Computed values

crystal, system, theory, remark, relative energy with respect to the bulk rutile phase (P42/mnm) [meV per cation], parent-crystal energy referenced to the bulk P42/mnm rutile phase [meV per cation]
a free-standing (001) film of 3 cation layers cut from anatase (I41/amd) TiO2, bare, r2SCAN on r2SCAN+rVV10 geometries, not checked against measurements; these methods wrongly put other TiO2 phases below rutile, 653.1, -42.5